DFT results

Formula; Space group; Case; Theory; Remark; Result; experimental value
InBi₂Te; R3̄m; -; r²SCAN+rVV10; -; "ρ 8.73 g/cc; energy relative to competing phases 244 meV atom⁻¹; cohesive energy (E_coh) 2.55 eV/atom; DOS at the Fermi level 0.68 per eV per atom"; -
ZrNbB2; Amm2; -; isotropic Eliashberg theory in PBEsol; -; isotropic Eliashberg Tc 0.0 K; -
CsYO₂; P6₃/mmc; -; the Bethe-Salpeter equation (on r²SCAN's bands); -; "total oscillator strength density of the lowest-lying bright exciton 0.65 per nm³; E(S1) − E(T1) 26.0 meV; lowest bright exciton oscillator strength for optimally polarised light 1.9 per nm³; BSE-calculated electron–hole binding energy of the lowest-lying spin-singlet exciton 0.391 eV; E(first bright exciton) − E(S1) 9 meV; splitting between the lowest singlet and the first non-dark singlet 9 meV"; -
AuAl; Pnma; -; r²SCAN+rVV10; -; "principal EFG component Vzz at Al -1.10 10²¹ V/m²; EFG asymmetry parameter η at Al 0.55; highest nuclear quadrupole resonance frequency of ²⁷Al 1.11 MHz"; -
AlSi₃C₃N; C222₁; -; r²SCAN+D4; -; average volume per atom 10.3 A^3/atom; -
RaNbVN₄; I4mm; temperature: 300; r²SCAN; -; "maximum directional lattice thermal conductivity at room temperature from the Boltzmann transport equation with r2SCAN 3.84 W/m-K; lattice thermal conductivity along the least conductive direction at room temperature (r2SCAN) 0.99 W/m-K; ratio of the largest to the smallest principal lattice thermal conductivity at room temperature calculated with r2SCAN 3.9; average lattice thermal conductivity κL at room temperature without isotope scattering (Boltzmann transport equation, r2SCAN) 2.90 W/m-K; mean fractional phonon linewidth ⟨Γ/ω⟩ at room temperature from r²SCAN 4.2 %; coherence fraction κC/(κP + κC) at room temperature from r2SCAN BTE calculations 8 %"; -
ordered Hf₀.₇₅Zr₀.₂₅OSe; R3; -; r²SCAN with independent particles and HSE06's gap, at 589 nm; -; "optical birefringence at λ = 589 nm (provided ħω is below the direct bandgap) 0.017; refractive index n at 589 nm (below the direct band gap) 2.84"; -
2H-MoS2; P63/mmc; -; vdW-DF-cx; -; "ρ 5.04 g/cc; energy relative to competing phases -294 meV atom⁻¹"; density 4.9982 g/cm³ (molybdenite, 299 K, X-ray diffraction)
zinc phosphorus triselenide (Zn₂P₂Se₆); C2/m; -; r²SCAN+rVV10, averaged at 300 K; -; average effective mass of holes 0.61 m₀; -
pyrite-type platinum diantimonide; -; -; r²SCAN; -; "hyperbolic bandwidth 0.00 eV; chroma C* 2; CIE L* 81; CIE a* -1; b* value -1; solar absorptance of a flat surface 45 %"; -
Ba2P2Se6; P21/c; -; r²SCAN with independent particles and HSE06's gap, where absorption reaches 1 per μm; by direct transitions alone, 0.19 eV above the indirect gap; absorption onset (α = 1 μm⁻¹) 3.36 eV; -
CaZnBeN₂; P3m1; -; r²SCAN; -; electron effective mass m* 0.56 m₀; -
SrAl4O7; C2/c; -; r²SCAN; -; E_f -3.32 eV/atom; -
Ag₃Hg₂Ga₃Se₈; P2; -; r²SCAN+rVV10; -; electron effective mass m* 0.16 m₀; -
ZnAl2SnAs4; I-4; temperature: 300; self-consistent phonons (a learned potential corrected by r²SCAN, on DFT's structure as the potential relaxed it when warm); -; "minimum static SCPH frequency in the supercell at room temperature with a machine-learned potential corrected to r2SCAN 43 cm⁻¹; static ω of the softest cell-doubling phonon (T = 300 K, SCPH, r²SCAN-corrected ML potential) 57 cm⁻¹; static SCPH frequency of the lowest zone-center optical mode at room temperature using an r2SCAN-corrected MLIP 77 cm⁻¹; static frequency of the softest zone-centre optic mode, when that mode is polar, from SCPH at room temperature using an r²SCAN-corrected interatomic potential 77 cm⁻¹; degree of anharmonicity at room temperature (SCPH, machine-learned potential corrected to r2SCAN) 0.18; SCPH atomic volume at room temperature using an r2SCAN-corrected potential 24.18 A^3/atom"; -
Re2AlSi2; I4/mmm; -; anisotropic Eliashberg theory in PBEsol; -; Tc obtained by solving the anisotropic Eliashberg equations 1.2 K; -
Ga₃Si₅P₂; Pmm2; -; r²SCAN; -; average volume per atom 20.6 A^3/atom; -
ZrMnCoNi; F-43m; -; phonons alone in PBEsol, with the spins held in order, at 300 K; -; "electron-phonon resistivity ρe-ph at room temperature 32.51 μΩ·cm; phonon-limited electron MFP at room temperature 2.6 nm"; -
Ca₃CTe; Pm3̄m; -; HSE06; -; "calculated Eg^dir 0.07 eV; ρ 3.41 g/cc; energy relative to competing phases 198 meV atom⁻¹"; -
lithium zinc arsenide (LiZnAs); P4/nmm; -; r²SCAN; -; net spin moment 0.00 μ_B/atom; -
AuSc₂GeTe₅; P2/m; -; r²SCAN+rVV10; -; average volume per atom 30.6 A^3/atom; -
silver iron disulfide (AgFeS₂); I4̄2d; -; r²SCAN; -; "electron effective mass for density of states calculations 1.39 m₀; m*e along the lightest axis 0.98 m₀; largest principal value of the conduction-band effective mass tensor 1.87 m₀; vertical energy gap from the conduction band edge to the next band up 0.29 eV; hole density-of-states effective mass 1.87 m₀; hole effective mass in the lightest direction 0.96 m₀"; -
Ni₂BeSi₂; P3̄m1; -; phonons alone in r²SCAN, at 300 K; -; mean free path of conduction electrons at room temperature with the r2SCAN meta-GGA 20.9 nm; -
ordered ZrNI₀.₅Br₀.₅; Pmm2; -; r²SCAN+D4; -; electron effective mass m* 0.50 m₀; -
Cs₂AuScI₆; P4/mmm; -; rev-vdW-DF2; -; net spin moment 0.00 μ_B/atom; -
InGaS₃; Ama2; -; HSE06+D3; -; net spin moment 0.00 μ_B/atom; -
sodium yttrium double carbonate (NaY(CO₃)₂); Pmc2₁; -; r²SCAN; -; E_f -2.27 eV/atom; -
actinium dihydride (AcH₂); Fm3̄m; -; PBEsol; -; "ratio of the largest to the smallest principal resistivity 1.00; phonon-limited resistivity along the most conductive direction at room temperature 15.35 μΩ·cm; electrical resistivity of a square nanowire 8 nm wide at room temperature 33.7 μΩ·cm; electron momentum relaxation time at room temperature (Drude model) 19.4 fs; ħω_p (PBEsol) 4.05 eV; phonon-limited electrical resistivity at 77 K from the Ziman formula 2.99 μΩ·cm"; -
ZnAl₃; Pm3̄m; -; r²SCAN; -; "hyperbolic bandwidth 0.00 eV; chroma C* 2; CIE L* 94; CIE a* -1; b* value -2; lowest plasma energy Ep over electric-field directions 11.86 eV"; -
CaLaN₂H; P6₃mc; -; PBEsol; -; E_f -1.03 eV/atom; -
BaCaOsH₆; F4̄3m; -; r²SCAN; -; net spin moment 0.00 μ_B/atom; -
BeO; F-43m; -; PBEsol, Reuss's bound at 300 K; -; PBEsol Reuss bulk modulus KR at room temperature 207 GPa; BeO (P63mc): bulk modulus 240 GPa